Simulation summary

orthorhombic CdPbPAs (I2₁2₁2₁, #24) / DFT-LDA / cell volume per atom: 27 A^3/atom
triclinic Cs₂Be₂Br₃Cl₃ (P1, #1) / DFT (PBEsol) / cell volume per atom: 31 A^3/atom
monoclinic MgLi₂SnSe₃Te (Cm, #8) / HSE06 hybrid DFT / electron effective mass: 0.25 m_0
orthorhombic Hf₃TaCN₃ (Immm, #71) / PET-MAD-S 1.6 (machine-learned potential) (remark: without LO-TO splitting) / highest-frequency Γ mode without LO–TO splitting: 626 cm⁻¹